Calculated properties

gadolinium hexaboride (GdB₆) in Pm3̄m by PET-OMat-S (machine-learned potential) (remark: without LO-TO splitting) -> highest-frequency Γ mode without LO–TO splitting 1316 cm^-1; vs experiment: highest zone-centre phonon 1279 cm⁻¹ (A1g mode, Raman)